Compound	Space group	Theory	Result
IrTeCl	P-3	HSE06	calculated least direct gap 1.70 eV
NaTlS2	Pna21	HSE06	calculated least direct gap 2.07 eV
La2MgBeO5 (lanthanum magnesium beryllium oxide)	Imma, orthorhombic	r²SCAN	calculated least direct gap 3.52 eV
Sr4CrSe5 (strontium chromium selenide)	P2_1/m, monoclinic	r²SCAN+rVV10	calculated least direct gap 1.16 eV
RbCaAgTe2 (rubidium calcium silver telluride)	I-4m2, tetragonal	HSEsol	calculated least direct gap 2.28 eV; density 4.68 g/cm³; energy above competing phases 84 meV/atom
BaAg2SnS4 (barium silver tin sulfide)	I222, orthorhombic	HSE06	calculated least direct gap 1.86 eV
Cs2Be2O3 (cesium beryllium oxide)	I2_13, cubic	HSE06	calculated least direct gap 4.48 eV; density 4.23 g/cm³; energy above competing phases 95 meV/atom
Cu2HgS2 (copper mercury sulfide)	C2/m, monoclinic	HSE06	calculated least direct gap 1.92 eV